Computed values

[r²SCAN on r²SCAN+rVV10 geometries] hydroxyl-covered hexagonal La2O3(0001) bearing 10.0 OH groups per square nanometer, C atom (in C3H7AlO; bonded to H, O and 2 C) of the adsorbed product of the step O-H* + O-AlMe(OiPr)* → (O)2Al(OiPr)* + CH4 (earlier: AlMe2(OiPr) monomer binds at O-H and loses Me as CH4), surface concentration Γ = 0.83 nm⁻² (remark: one of several forms of this termination; the surface is metastable, as it has a lower form; the product may have lower forms; a little less sure, as it converged slowly): atoms-in-molecules (AIM) charge on C with the core vacancy present and its charge counted = -0.51 e, adsorbate Bader electron gain in the core-hole state (overstates charge transfer) = 0.11